Simulation summary

## Mg2BeCd3Te6 (space group P3m1, No. 156)
HSE06 results
CBM effective mass: 0.15 mₑ

## C9H3BCl4F2N2 (space group P-1, No. 2)
r²SCAN+D3(BJ) results
remark: doubtful
CBM effective mass: 3.09 mₑ

## BAsH5Br (space group Cmc21, No. 36)
rev-vdW-DF2 results
remark: doubtful: two programs disagree under rev-vdW-DF2
CBM effective mass: 0.84 mₑ

## MgScInSiO6 (space group R3, No. 146)
r2SCAN results
CBM effective mass: 0.44 mₑ

## C26H26Br2N2Te3 (space group P-1, No. 2)
HSE06+D3(BJ) results
CBM effective mass: 1.72 mₑ

## K3TeO3F3 (space group R3, No. 146), -3% biaxial strain in the (0001) plane
HSE06 results
CBM effective mass: 0.68 mₑ

## Ta3NbO10 (space group Cm), at 4 GPa
optB88-vdW results
remark: doubtful
CBM effective mass: 0.45 mₑ

## La2Hf2O5Se2 (space group I4/mmm), +1.5% biaxial strain in the (001) plane
PBEsol results
CBM effective mass: 0.60 mₑ

## Rb2CaSe2O8 (space group R-3m, No. 166), -0.75% biaxial strain in the (0001) plane
r2SCAN results
CBM effective mass: 0.52 mₑ

## Ca5B3O9F (space group Cm, No. 8)
PBEsol results
CBM effective mass: 0.57 mₑ

## SnH3BCl5NSi (space group P21/m, No. 11)
HSE06+D3(BJ) results
CBM effective mass: 2.20 mₑ

## K5LiSbAs (space group R3m)
r2SCAN results
CBM effective mass: 0.18 mₑ